PBEsol predicts that a sheet of SnS2 (two layers, turned 180°, S over S) has a computed band gap of 1.38 eV.